Computed values

Within HSE06, C11H10O5 in P2_1 is found to have a theoretical minimum vertical gap between the valence and conduction bands of 4.27 eV and a theoretical band gap with SOC of 4.23 eV.
Zn2FeV3O11 in P-1 was studied in HSE06, where its theoretical minimum vertical gap between the valence and conduction bands equals 3.50 eV.
GdFeON in Pca2_1 was studied in HSE06, where its theoretical minimum vertical gap between the valence and conduction bands equals 2.75 eV.
KH2PO4 in P-1 was studied in HSE06, where its theoretical minimum vertical gap between the valence and conduction bands equals 7.12 eV and its theoretical band gap with SOC equals 7.12 eV. Measurements on KH2PO4 (I-42d) find a band gap of 6.95 eV (298 K) and an optical gap of 7.0 eV (approximate one-photon absorption edge).